With r2SCAN+rVV10 on r2SCAN geometries, we obtain for one impact of a neutral 15 eV Ar atom on Br/Si(100)-(2×1) (two Br per dimer, one on each atom) (incident along the normal, on a line that passes 0.93 Å from Br 2.1 Å above the top and 0.70 Å from Si at the top, slab at 0 K) (remark: not checked against measurements; one trajectory, not a mean) a reaction energy for initial slab + free projectile → relaxed slab + outgoing species at rest of 3.32 eV.

With PBEsol on r2SCAN geometries, we obtain for one impact of a neutral 25 eV Ar atom on rearranged form of amorphous Si3N4 with F and NH (incident along the normal, aimed at a point 0.1 Å from the highest Si atom, on a line that passes 0.69 Å from F 0.6 Å above the top and 0.10 Å from Si 0.8 Å below the top, slab at 0 K) (remark: not checked against measurements; one trajectory, not a mean; a learned potential made the glass) a reaction energy for initial slab + free projectile → relaxed slab + outgoing species at rest of 3.37 eV.

Calculations on one impact of a neutral 15 eV He atom on bare (100) face of W (incident along the normal, on a line that passes 1.21 Å from W at the top and 1.58 Å from W at the top, slab at 0 K) with DFT (r2SCAN) (remark: not checked against measurements; one trajectory, not a mean; too near zero to tell its sign) yield a reaction energy for initial slab + free projectile → relaxed slab + outgoing species at rest of 0.00 eV.

With PBEsol on r2SCAN geometries, we obtain for one impact of a neutral 5 eV F atom on bare monoclinic HfO2(-111) (incident along the normal, on a line that passes 0.80 Å from O 1.2 Å below the top and 1.59 Å from Hf 1.2 Å below the top, slab at 0 K) (remark: not checked against measurements; one trajectory, not a mean) a lasting energy change (of the relaxed slab holding the F and whatever left it, at rest, over the untouched slab and the free projectile) of -3.17 eV.